- amorphous InGaZnO4 of low density (4.75 g/cm³), O atom (bonded to 2 In, 1 Ga and 1 Zn; 3.40 Å from the defect) at an O vacancy (charge 0; the missing O was bonded to 2 In and 1 Ga; nearest metals Ga at 1.9 Å, In at 1.9 Å, In at 2.4 Å, Zn at 3.3 Å and Zn at 3.4 Å): HSE06 on r²SCAN geometries (remark: such values missed their lab check; a learned potential made the glass; the structure isn't a minimum in HSE06) quadrupole coupling C_Q of ¹⁷O 1.28 MHz
- In-Ga-Zn oxide (amorphous, 1:3:6 metal atomic ratio), O atom (bonded to 1 In and 3 Zn; 2.87 Å from the defect) at interstitial H (charge +1; as a hydroxyl; nearest metals Ga at 2.4 Å, Zn at 2.6 Å, Zn at 2.7 Å, Zn at 2.8 Å and Ga at 3.2 Å): r²SCAN (remark: such values missed their lab check; a learned potential made the glass) quadrupole coupling C_Q of ¹⁷O 1.99 MHz, field-gradient asymmetry η 0.72